Computed values

According to PET-MAD-S 1.6 (machine-learned potential), Au2Rb5KBr4 in C2/m, No. 12 has a compression modulus of 12 GPa. In experiments on Y2O3 (Ia-3), the bulk modulus is 145 GPa. At the PBEsol level, A-type Y2O3 shows a compression modulus of 151 GPa. According to PET-OMat-S (machine-learned potential), Ag3Ta in P-6m2, No. 187 has a compression modulus of 109 GPa. At the PBEsol level, In4B2As5Sb in P3m1, No. 156 shows a compression modulus of 61 GPa. At the MACE-MPA-0 (machine-learned potential) level, Al3InSbAs3 in Pmm2, No. 25 shows a compression modulus of 62 GPa. According to PBEsol, Cu2Pt3Ba in P6/mmm, No. 191 has a compression modulus of 147 GPa. At the HSE06 level, GaMoZr4 in P4/mcc, No. 124 shows a compression modulus of 121 GPa. At the SevenNet-l3i5 (machine-learned potential) level, Al5FeMn2 in Amm2, No. 38 shows a compression modulus of 117 GPa. At the LDA level, Al2HgTe4 in P-42m, No. 111 shows a compression modulus of 38 GPa. According to PBEsol, LuWN3 in R3c has a compression modulus of 195 GPa. According to PBEsol, SnIrTiLi in F-43m, No. 216 (fixed LiHfIrSn cell) has a compression modulus of 113 GPa. At the EAM (force field) level, AlCuNiAg in Pmmm, No. 47 (remark: doubtful: it relaxed to a cell whose proportions differ from the given one's by over 8%) shows a compression modulus of 119 GPa. According to PBEsol, Sc3O in P6_3/mcm, No. 193 has a compression modulus of 86 GPa. At the vdW-DF2 level, ordered Cd0.25Hg0.75Te in R3m, No. 160 shows a compression modulus of 27 GPa. According to PBEsol, MoC in P6_3/mmc, No. 194 has a compression modulus of 290 GPa. According to PET-MAD-S 1.6 (machine-learned potential), CuAuLa2 in Pmc2_1, No. 26 (remark: doubtful: it relaxed to a cell whose proportions differ from the given one's by over 8%) has a compression modulus of 58 GPa.